Calculated properties

The reaction SiH3CH3(g) + H* → SiH2CH3* + H2(g) (exchange with a surface group; the two bonds swap partners) at a surface Ge atom next to Si on H-terminated Si(001)-(2×1) (cell area 2.36 nm²) was studied in transition-state theory on HSE06-D3(BJ)//r2SCAN+rVV10 (remark: not checked against measurements), where its log10 of the barrier-crossing rate in s⁻¹ per vacant site from the gas phase at 400 °C and 1 Torr equals -9.9, its log10 of the barrier-crossing rate in s⁻¹ per vacant site from the gas phase at 600 °C and 1 Torr equals -6.8, its log10 of the barrier-crossing rate in s⁻¹ per vacant site from the gas phase at 800 °C and 1 Torr equals -4.8, its log10 of the barrier-crossing rate in s⁻¹ per vacant site from the gas phase at 1000 °C and 1 Torr equals -3.4, its decadic logarithm of the unimolecular rate constant (s⁻¹) for reaction of the adsorbed complex at 400 °C equals -2.2 and its decadic logarithm of the unimolecular rate constant (s⁻¹) for reaction of the adsorbed complex at 600 °C equals 1.4.
The etch step H2O2(g) → H2O (near the surface, with no covalent bond to it) + O (on the site's own Si and its neighbour Si), with the surface's Si-Si (the named bond) parted (the first reaction of H2O2 near the Si-Si dimer bond of (*Ge)(*Si)(*SiH)SiH; Ge in place of one of the site's Si neighbours) on Si(100)-(2×1), with one H on each dimer atom (1.18 nm² cell) was studied in transition-state theory on HSE06-D3(BJ)//r2SCAN+rVV10 (remark: r2SCAN+rVV10 missed its lab check on barriers; another bond may react more easily), where its log10 r (r in s⁻¹ per free site) from the gas phase at 1 Torr, 25 °C equals -13.2, its log10 r (r in s⁻¹ per free site) from the gas phase at 1 Torr, 250 °C equals -6.4, its log10 r (r in s⁻¹ per free site) from the gas phase at 1 Torr, 600 °C equals -2.6, its common logarithm of the elementary-step rate constant in s⁻¹ at 25 °C, referenced to the adsorbed state equals -6.1 and its common logarithm of the elementary-step rate constant in s⁻¹ at 250 °C, referenced to the adsorbed state equals 1.7.
Within transition-state theory on rev-vdW-DF2//r2SCAN+rVV10, the etch step (*NH)(*O)SiF2 + HCl(g) → (*O)SiClF2···*NH2 (HCl adding across the Si-N back bond; once the site has reacted with 1 HF) on amorphous Si2N2O with 1.7 NH2, 3.4 OH and 3.4 NH per nm² (at the Si that starts bonded to F at 1.58, F at 1.60, O at 1.62 and N at 1.68 Å, 1.18 nm² cell) (remark: r2SCAN+rVV10 missed its lab check on barriers; a higher saddle may lie on the way; a lower path may exist; its edge-sharing tetrahedra may be unusually reactive; one patch of a glass that a learned potential made; one site of one small amorphous model; other bonds change too; the saddle covers only a later part of the step; the surface is metastable, as it has a lower form) is found to have a log₁₀ of the barrier-crossing rate (s⁻¹ per free site) from the gas phase at 25 °C and 1 Torr of 2.2, a log₁₀ of the barrier-crossing rate (s⁻¹ per free site) from the gas phase at 250 °C and 1 Torr of 2.0, a log₁₀ of the barrier-crossing rate (s⁻¹ per free site) from the gas phase at 600 °C and 1 Torr of 2.0, a log (base 10) of the forward rate constant in 1/s at 25 °C, with the barrier measured from the start of the path of 1.0, a log (base 10) of the forward rate constant in 1/s at 250 °C, with the barrier measured from the start of the path of 5.8 and a log (base 10) of the forward rate constant in 1/s at 600 °C, with the barrier measured from the start of the path of 8.4.
The reaction O-Mo(NtBu)2(NMe2)* + NH3 → O-Mo(NtBu)2(NH2)* + HNMe2 (co-reactant's ligand exchange; following O-H* + Mo(NtBu)2(NMe2)2 → O-Mo(NtBu)2(NMe2)* + HNMe2; the grafted Mo is bonded to one O of the surface) on α-cristobalite SiO2(101) with 4.9 single silanols per nm² (1.63 nm² cell) was studied in transition-state theory on r2SCAN+rVV10 (remark: this method missed its lab check on barriers; a higher saddle may lie on the way; a lower path may exist), where its log10 r (r in s⁻¹ per free site), from the gas phase at 1 Torr and 100 °C equals -3.5, its log10 r (r in s⁻¹ per free site), from the gas phase at 1 Torr and 200 °C equals -2.4, its log10 r (r in s⁻¹ per free site), from the gas phase at 1 Torr and 300 °C equals -1.7, its log10 r (r in s⁻¹ per free site), from the gas phase at 1 Torr and 400 °C equals -1.1, its log k (base 10, s⁻¹) referenced to the adsorbed state, T = 100 °C equals -1.2 and its log k (base 10, s⁻¹) referenced to the adsorbed state, T = 200 °C equals 1.6.